crystal & case & functional & remark & removal energy (at the easiest site found, with any ligands taken from the surface) [eV] \\
\hline
F-covered α-quartz SiO$_{2}$(0001) (9.7 F nm⁻²) with 2.8 HF nm⁻² adsorbed & removal of one surface atom as H2O(g), 1.44 nm² cell & rev-vdW-DF2//r²SCAN+rVV10 & not checked against measurements; a rebuilt layer, which a real surface needn't reach; an upper bound & 0.66 \\
initially bare rutile GeO2(110), after adsorbing 3.7 HF per nm² & removal of one surface atom as GeF4(g), 1.07 nm² cell & rev-vdW-DF2//r²SCAN+rVV10 & not checked against measurements; an upper bound; sensitive to the slab's thickness & 5.15 \\